First-principles data

compound & case & theory & remark & harmonic normal-mode frequency [1/cm] \\
\hline
α-cristobalite SiO2(101) with a single-silanol density of 4.9 nm⁻² & gain peak (mostly the antisymmetric C-H stretch of CH3 bonded to N; the 2nd highest in wavenumber of 3 such) in the infrared difference spectrum (after less before, reacting groups only, field normal to the surface, 20 cm-1 line width) of the step O-H* + HfCp(NMe2)3 → O-Hf(NMe2)3* + CpH, lateral cell size 1.6 nm² & r²SCAN+rVV10 & such values missed their lab check in r2SCAN+rVV10; the product may have lower forms & 2997 \\
pristine Ru(0001) & band of the wag of NH2 bonded to two Ru (one mode per cell) at the reacting site before the step NH2* → NH* + H* (earlier: NH2 is adsorbed alone), lateral cell size 1.0 nm² & PBEsol & such values missed their lab check in r2SCAN+rVV10 & 692 \\